harmonic transition-state theory on optB88-vdW//rev-vdW-DF2 predicts that the step in which adsorbed CH3CH2OH and adsorbed O react to give adsorbed CH3CH2O and adsorbed OH on Ru(0001) (remark: the same calculation in rev-vdW-DF2 missed its lab check on barriers) has a log10 of the forward rate constant in s⁻¹ (200 °C, per site at unit coverages) of 8.7, a log10 of the forward rate constant in s⁻¹ (300 °C, per site at unit coverages) of 9.3, a log10 of the forward rate constant in s⁻¹ (400 °C, per site at unit coverages) of 9.8 and a log10 of the backward rate constant in s⁻¹ (300 °C, per site at unit coverages) of 9.3.
harmonic transition-state theory on r²SCAN+rVV10//rev-vdW-DF2 gives the reaction SiN(C(CH3)(NCH(CH3)2))(CH(CH3)2)* → iPr-amd* + Si* on Ni-terminated δ-Ni2Si(100) (axes b < a < c) (iPr-amd: N,N'-diisopropylacetamidinate) (remark: the same calculation in rev-vdW-DF2 missed its lab check on barriers; the surface itself rearranges) a log10 of the forward rate constant in s⁻¹ (200 °C) of 2.3, a log10 of the forward rate constant in s⁻¹ (300 °C) of 4.1, a log10 of the forward rate constant in s⁻¹ (400 °C) of 5.3 and a log10 of the backward rate constant in s⁻¹ (300 °C, per site at unit coverages) of 6.3.
harmonic transition-state theory on rev-vdW-DF2 predicts that the surface step HCOOH* + O* → HCOO* + OH* on an Mo(110) slab carrying 6.2 preadsorbed O atoms per nm² (slab cell with a surface area of 1.12 nm²) (remark: this method missed its lab check on clean surfaces' barriers; the layer rearranges into a higher form than its reference, and a lower one may exist) has a log10 of the forward rate constant in s⁻¹ (200 °C, per site at unit coverages) of 12.4, a log10 of the forward rate constant in s⁻¹ (300 °C, per site at unit coverages) of 12.5, a log10 of the forward rate constant in s⁻¹ (400 °C, per site at unit coverages) of 12.6 and a log10 of the backward rate constant in s⁻¹ (300 °C, per site at unit coverages) of 8.8.
harmonic transition-state theory on optB88-vdW//rev-vdW-DF2 predicts that dissociation of adsorbed SiBrCl3 into SiBrCl2* and Cl* on Si-terminated NbSi2(10-12) (remark: the same calculation in rev-vdW-DF2 missed its lab check on barriers) has a log10 of the forward rate constant in s⁻¹ (200 °C) of 7.6, a log10 of the forward rate constant in s⁻¹ (300 °C) of 8.4, a log10 of the forward rate constant in s⁻¹ (400 °C) of 9.0, a log10 of the backward rate constant in s⁻¹ (300 °C, per site at unit coverages) of -2.0 and a log10 of the reaction probability per collision from the gas (300 °C) of -3.7.
harmonic transition-state theory on optB88-vdW//rev-vdW-DF2 gives the reaction Ir(acac)(CO)2* → Ir(CH3C(O)CC(CH3)O)(CO)2* + H* on Ir(111) precovered with 7.4 O per nm² (1.61 nm² cell, acac: acetylacetonate) (remark: the same calculation in rev-vdW-DF2 missed its lab check on clean surfaces' barriers; may be too fast, as any rise to the separated fragments isn't counted) a log10 of the forward rate constant in s⁻¹ (200 °C) of -1.2, a log10 of the forward rate constant in s⁻¹ (300 °C) of 1.2, a log10 of the forward rate constant in s⁻¹ (400 °C) of 2.9 and a log10 of the reaction probability per collision from the gas (300 °C, if the layer doesn't block it) of -5.3.
harmonic transition-state theory on optB88-vdW//rev-vdW-DF2 predicts that the reaction Mo(N(CH3)2)4* → Mo(N(CH3)2)3* + N(CH3)2* on Si-terminated hexagonal MoSi2(10-11) (remark: the same calculation in rev-vdW-DF2 missed its lab check on barriers; the saddle has no imaginary mode on a rigid slab; further bonds break past the saddle) has a log10 of the forward rate constant in s⁻¹ (200 °C) of 11.9, a log10 of the forward rate constant in s⁻¹ (300 °C) of 12.1, a log10 of the forward rate constant in s⁻¹ (400 °C) of 12.2, a log10 of the backward rate constant in s⁻¹ (300 °C, per site at unit coverages) of -1.4 and a log10 of the reaction probability per collision from the gas (300 °C) of 0.0.
harmonic transition-state theory on RPBE//rev-vdW-DF2 predicts that the reaction CH2CHCH2* → CH2CH* + CH2* on Si-terminated PtSi(011) (axes b < a < c) has a log10 of the forward rate constant in s⁻¹ (200 °C) of -4.9, a log10 of the forward rate constant in s⁻¹ (300 °C) of -1.5, a log10 of the forward rate constant in s⁻¹ (400 °C) of 0.9 and a log10 of the backward rate constant in s⁻¹ (300 °C, per site at unit coverages) of 2.8.
harmonic transition-state theory on rev-vdW-DF2 predicts that the bond scission of adsorbed AlF2 that gives AlF* and F* on tungsten (110) (remark: this method missed its lab check on barriers) has a log10 of the forward rate constant in s⁻¹ (200 °C) of 7.7, a log10 of the forward rate constant in s⁻¹ (300 °C) of 8.6, a log10 of the forward rate constant in s⁻¹ (400 °C) of 9.2 and a log10 of the backward rate constant in s⁻¹ (300 °C, per site at unit coverages) of 10.4.
harmonic transition-state theory on RPBE//rev-vdW-DF2 gives the bond scission of adsorbed CH2CHCH that gives CHCHCH* and H* on copper (111) a log10 of the forward rate constant in s⁻¹ (200 °C) of 2.5, a log10 of the forward rate constant in s⁻¹ (300 °C) of 4.4, a log10 of the forward rate constant in s⁻¹ (400 °C) of 5.7 and a log10 of the backward rate constant in s⁻¹ (300 °C, per site at unit coverages) of 8.1.
harmonic transition-state theory on optB88-vdW//rev-vdW-DF2 predicts that Rh(CH2CHCH2)3* → Rh(CH2CHCH2)2* + CH2CHCH2* on Rh(111) (remark: the same calculation in rev-vdW-DF2 missed its lab check on barriers; it probably has a faster way to split; the saddle is mainly another motion than the bond's breaking) has a log10 of the forward rate constant in s⁻¹ (200 °C) of 8.5, a log10 of the forward rate constant in s⁻¹ (300 °C) of 9.3, a log10 of the forward rate constant in s⁻¹ (400 °C) of 9.8, a log10 of the backward rate constant in s⁻¹ (300 °C, per site at unit coverages) of -13.1 and a log10 of the reaction probability per collision from the gas (300 °C) of 0.0.
harmonic transition-state theory on r²SCAN+rVV10//rev-vdW-DF2 predicts that the reaction Me-amd* → CH3CNCH3* + CH3N* on Ru/Si-terminated CsCl-type RuSi(110) (Me-amd: N,N'-dimethylacetamidinate) (remark: the same calculation in rev-vdW-DF2 missed its lab check on barriers) has a log10 of the forward rate constant in s⁻¹ (200 °C) of -0.4, a log10 of the forward rate constant in s⁻¹ (300 °C) of 1.8, a log10 of the forward rate constant in s⁻¹ (400 °C) of 3.4 and a log10 of the backward rate constant in s⁻¹ (300 °C, per site at unit coverages) of 0.6.
harmonic transition-state theory on optB88-vdW//rev-vdW-DF2 gives the reaction AlH3(N(CH3)3)* → AlH3* + N(CH3)3* on Al-terminated θ-CuAl2(001) precovered with 2.2 acac per nm² (1.83 nm² cell, acac: acetylacetonate) (remark: the same calculation in rev-vdW-DF2 missed its lab check on clean surfaces' barriers; the surface itself rearranges; the layer rearranges into a higher form than its reference, and a lower one may exist; the layer has a lower arrangement that the search missed; only an estimate, as no saddle converged; may be too fast, as any rise to the separated fragments isn't counted) a log10 of the forward rate constant in s⁻¹ (200 °C) of 3.2, a log10 of the forward rate constant in s⁻¹ (300 °C) of 5.1 and a log10 of the forward rate constant in s⁻¹ (400 °C) of 6.4.
harmonic transition-state theory on r²SCAN+rVV10//rev-vdW-DF2 predicts that the reaction AlH(CH3)2F* + RuF4* → Ru(CH3)F4* + AlH(CH3)F* on Al-terminated RuAl(100) (remark: the same calculation in rev-vdW-DF2 missed its lab check on barriers; the barrier may be too low, as DFT didn't follow the whole path) has a log10 of the forward rate constant in s⁻¹ (200 °C, per site at unit coverages) of -4.1, a log10 of the forward rate constant in s⁻¹ (300 °C, per site at unit coverages) of -1.1, a log10 of the forward rate constant in s⁻¹ (400 °C, per site at unit coverages) of 0.9 and a log10 of the backward rate constant in s⁻¹ (300 °C, per site at unit coverages) of 1.8.
harmonic transition-state theory on RPBE//rev-vdW-DF2 predicts that the reaction TaF5* + H* → TaF4* + HF* on N-terminated ε-TaN(10-11) (remark: a lower path, on which other bonds change too, may exist; only an estimate, as no saddle converged; a reactant or product has no intact minimum) has a log10 of the forward rate constant in s⁻¹ (200 °C, per site at unit coverages) of -18.8, a log10 of the forward rate constant in s⁻¹ (300 °C, per site at unit coverages) of -13.1 and a log10 of the forward rate constant in s⁻¹ (400 °C, per site at unit coverages) of -9.1.
harmonic transition-state theory on optB88-vdW//rev-vdW-DF2 predicts that the formation of Mo(NH)I2* and H* from Mo(NH2)I2* on the Mo/N-terminated β-Mo2N(001) slab (remark: the same calculation in rev-vdW-DF2 missed its lab check on barriers; the program warned about an electronic state) has a log10 of the forward rate constant in s⁻¹ (200 °C) of -0.2, a log10 of the forward rate constant in s⁻¹ (300 °C) of 2.3, a log10 of the forward rate constant in s⁻¹ (400 °C) of 4.0 and a log10 of the backward rate constant in s⁻¹ (300 °C, per site at unit coverages) of 0.3.
harmonic transition-state theory on r²SCAN+rVV10//rev-vdW-DF2 gives the surface reaction Al(CH2CHCH2)Cl2_ads → Al(CH2CHCH2)Cl_ads + Cl_ads on NiAl(110), Al/Ni termination (remark: the same calculation in rev-vdW-DF2 missed its lab check on barriers) a log10 of the forward rate constant in s⁻¹ (200 °C) of 9.2, a log10 of the forward rate constant in s⁻¹ (300 °C) of 9.9, a log10 of the forward rate constant in s⁻¹ (400 °C) of 10.4, a log10 of the backward rate constant in s⁻¹ (300 °C, per site at unit coverages) of 11.4 and a log10 of the reaction probability per collision from the gas (300 °C) of 0.0.
harmonic transition-state theory on RPBE//rev-vdW-DF2 predicts that the reaction ring-C6* → chain-C6* on Co/Si-terminated CoSi(100) (chain-C6: a chain of bare carbon atoms, ring-C6: a ring of bare carbon atoms) (remark: the surface itself rearranges; the barrier may be too low, as DFT didn't follow the whole path) has a log10 of the forward rate constant in s⁻¹ (200 °C) of 7.9, a log10 of the forward rate constant in s⁻¹ (300 °C) of 8.9, a log10 of the forward rate constant in s⁻¹ (400 °C) of 9.6 and a log10 of the backward rate constant in s⁻¹ (300 °C) of -6.8.
harmonic transition-state theory on rev-vdW-DF2 gives Ta(CH3CH(CH2)CH3)F4* → Ta(CH3C(CH2)CH3)F4* + H* on the Al-terminated Al3Ta(110) surface (remark: this method missed its lab check on barriers; the barrier may be too low, as DFT didn't follow the whole path) a log10 of the forward rate constant in s⁻¹ (200 °C) of 8.5, a log10 of the forward rate constant in s⁻¹ (300 °C) of 9.3, a log10 of the forward rate constant in s⁻¹ (400 °C) of 9.8 and a log10 of the backward rate constant in s⁻¹ (300 °C, per site at unit coverages) of 12.3.